| compound | symmetry | functional | Sn 5p PDOS per atom integrated over occupied states | occupied Sn 5p band center relative to the Fermi level [eV] |
|---|---|---|---|---|
| In3 Sn4 | I4/mmm | r2SCAN meta-GGA | 2.3 | -3.30 |